[ωB97M-V//r2SCAN+rVV10] fluorinated monoclinic ZrO2(-111), with 18.0 F per nm², reaction Zr* + 4 F* + 4 HBr(g) → Zr vacancy + ZrBr4(g) + 4 HF(g) at a top Zr atom (originally bonded to 6 F; already out on the surface, 6.4 Å from its lattice site), in a rebuilt form of the surface, 1.33 nm² cell (remark: r2SCAN+rVV10 missed its lab check on which materials etch; the surface has many rebuilt forms, and lower ones may exist; the surface is metastable, as it has a lower form): overall reaction energy per atom removed = 3.38 eV
[RPBE//r2SCAN+rVV10] α-AlF3(11-20), reaction Al* + 3 F* + HI(g) → Al vacancy + AlF2I(g) + HF(g) at a top Al atom (originally bonded to 5 F), 1.39 nm² cell (remark: r2SCAN+rVV10 missed its lab check on which materials etch): overall reaction energy per atom removed = 2.51 eV